Simulation summary

Crystal	Symmetry	Method	Calculated band gap [eV]
Cu1 O8 Re2	P-1	r2SCAN+rVV10	1.08
NaZr2S4	R-3m	PBEsol	0.00